Simulation summary

- Si2N2O (space group Cmc21), sinoite structure, axes c < b < a, in shear on (001) along [010], other stresses relaxed: HSE06 on r2SCAN geometries (remark: on a coarse k-mesh that may miss the band edges) energy gap Eg at the strain of maximum r2SCAN stress 4.43 eV
- I loss from adsorbed AlI3 to give AlI2* and I* on the Al/Ir termination of IrAl(110) in the presence of preadsorbed Ir (15.6 atoms nm⁻²), cell cross-section 1.02 nm^2: harmonic transition-state theory on optB88-vdW//rev-vdW-DF2 (remark: the same calculation in rev-vdW-DF2 missed its lab check on clean surfaces' barriers; may be too fast, as any rise to the separated fragments isn't counted) log10 of the reactive sticking coefficient at 300 °C 0.0
- ordered Mg0.5Zn0.5O (space group #26), B incorporated on the Mg sublattice, ordered alloy: HSE06 (remark: a further charge may be stable; this method missed its lab check) upper limit of the stable charge-state range 1 e, lowest thermodynamically stable charge state 0.00 e
- In-Ga-Zn oxide (amorphous, 5:1:6 metal atomic ratio), O atom (bonded to 1 In, 1 Ga and 1 Zn; 3.69 Å from the defect) at interstitial H (charge -1; as H on metal; nearest metals Zn at 1.6 Å, Zn at 1.7 Å, In at 3.1 Å, In at 3.4 Å and Zn at 3.4 Å): r2SCAN (remark: not checked against measurements; a learned potential made the glass; usually not the lowest form at this charge; includes a lasting rearrangement of the glass; without the cell's charged background, about 0.2 eV higher per unit of positive charge; with the core hole its sign may differ) O 1s binding energy shift without final-state effects, relative to the O average in the defect-free film -0.12 eV, O 1s BE shift (initial state only, same atom, defective minus pristine) 0.07 eV
- gaseous quintet RhH(NH2)2(PF3)3: ωB97X-D3(BJ) (remark: a species has a lower, rearranged form; a species is a high-lying quintet, not what would really form) electric dipole moment 1.24 D
- entrance-channel complex of the gas-phase AlH(CH3)2 + PH3 → Al(CH3)2(PH2) + H2 protolysis, multiplicity = 1: ωB97X-D3(BJ) hydrogen–hydrogen distance for the bond formed by the reaction 3.64 Å, bond order (Mayer) of the H-H bond created by the reaction 0.00
- AlP (F-43m) with S replacing 3.12% of the P atoms (7.6×10²⁰ cm⁻³), neutral dopants in a periodic supercell, undoped r2SCAN lattice parameters, without SOC: HSE06 on r2SCAN geometries (remark: this method missed its lab check) calculated doped-minus-undoped band gap difference using the host-like band edges -0.006 eV
- the reaction cyclo[C(CH3)(SiCl3)CHCHCHCH]* → cyclo[C(CH3)(SiCl2)CHCHCHCH]* + Cl* on Si-terminated ZrSi2(021) (axes c < a < b): harmonic transition-state theory on RPBE//rev-vdW-DF2 log₁₀(k_−1/s⁻¹), reverse step, per site with θ = 1 for each reacting adsorbate, T = 300 °C -5.5, log10 of the reactive sticking coefficient at 300 °C -21.7
- wurtzite GaN (space group P63mc), As on N's site next to interstitial Be, charge +2, Cs symmetry, local vibrational mode: the 3rd highest of 7, mostly of atoms other than the defect's Be, in a phonon gap: PBEsol at r2SCAN's lattice (remark: its lab check passed, but had no case like this) harmonic frequency 487 cm-1
- a 4-atom Sb cluster on bare Ge(100), with buckled dimers (p(2×2)), lowest form found, unreacted with the surface: r2SCAN+rVV10 (remark: this method missed its lab check) per-atom atomisation energy of the adsorbed cluster into gas-phase atoms, leaving the clean slab 3.22 eV, fragmentation energy into adsorbed clusters of 2 and 2 atoms -0.20 eV
- α-In2Se3-structured AlInSeTe2 monolayer ordered Te-Al-Se-In-Te from its bottom face, top-tetrahedral reversed form strained to the lattice of the bottom-tetrahedral polar form: HSE06 on r2SCAN+rVV10 geometries (remark: not checked against measurements) valence band edge relative to the vacuum level above the top surface (at 0.14 of the distance from Γ to M) -5.138 eV, CBM at M vs. vacuum (top surface) -3.214 eV
- ZrSiO4 (space group I41/amd), N on O's site next to N on O's site, in its lowest form at each charge: DD-r2SCAN (remark: the pair may not be bound; not checked against measurements) charge-state -2 relaxation volume, Fermi level pinned to the valence band edge 7.5 Å^3, relaxation volume for q = -2, EF at the CBM -1.1 Å^3, change in formation energy per unit tensile biaxial strain in the (001) plane for charge state -2 with the Fermi level at the valence band maximum -100 meV/%, linear coefficient of E_f(ε) for uniaxial stress in the [100] direction, ε > 0 in tension, charge state -2, εF at the VBM -47 meV/%